First-principles data

[GGA-PBEsol] monoclinic AlNbO4, In_Nb, on 1 of 6 sublattice sites: total magnetic moment per cell = 2 μ_B, maximum local spin moment = 0.768 μ_B
[r²SCAN] InNbO4 [P2/c], Pb substituting for Nb, 1 in 4: total magnetic moment per cell = 1 μ_B, maximum local spin moment = 0.133 μ_B
[r²SCAN] Sc2S3 [Fddd, orthorhombic], Ge_S (site 2 of 2), on 1 of 24 sublattice sites: total magnetic moment per cell = 2 μ_B, maximum local spin moment = 0.712 μ_B
[PBEsol+SOC] ScVO4 [C2/c, monoclinic], In_V, on 1 of 4 sublattice sites: total magnetic moment per cell = 2 μ_B, maximum local spin moment = 0.514 μ_B, highest atom-resolved orbital moment mL in absolute value = 0.001 μ_B
[DFT-LDA] MgV2Cl6 [C2/m], neutral Cl vacancy (next to 2 Mg and 1 V), 27-atom cell (remark: not the ground state): total magnetic moment per cell = 19 μ_B, maximum local spin moment = 3.635 μ_B
[GGA-PBEsol] monoclinic Rb2MoO4, N_O (site 1 of 3), on 1 of 16 sublattice sites (remark: doubtful: it relaxed to a cell whose proportions differ from the given one's by over 8%): total magnetic moment per cell = 1 μ_B, maximum local spin moment = 0.493 μ_B
[PBEsol+SOC] tetragonal perovskite KNbO3, Eu_K, 25% Eu substitution (remark: doubtful): total magnetic moment per cell = 6.502 μ_B, maximum local spin moment = 6.431 μ_B, highest atom-resolved orbital moment mL in absolute value = 0.516 μ_B
[DFT-LDA] ordered Mg0.5Cd0.5Se0.75Te0.25 [C2, monoclinic], Sb_Se (site 2 of 2), on 1 of 12 sublattice sites (remark: doubtful): total magnetic moment per cell = 0.311 μ_B, maximum local spin moment = 0.070 μ_B
[r²SCAN] BeCu2Br4 [I-42m, tetragonal], Te_Br, on 1 of 20 sublattice sites: total magnetic moment per cell = 1 μ_B, maximum local spin moment = 0.231 μ_B
[r²SCAN] calcite-type FeBO3 [R-3c, rhombohedral], Sn_Fe, on 1 of 8 sublattice sites: total magnetic moment per cell = 4 μ_B, maximum local spin moment = 4.122 μ_B
[GGA-PBEsol] thortveitite-type Sc2Ge2O7, Sn_Sc, on 1 of 6 sublattice sites: total magnetic moment per cell = 0.926 μ_B, maximum local spin moment = 0.206 μ_B
[GGA-PBEsol] baddeleyite TiO2, Na_Ti, on 1 of 8 sublattice sites (remark: doubtful: the cell isn't fully relaxed): total magnetic moment per cell = 1 μ_B, maximum local spin moment = 0.536 μ_B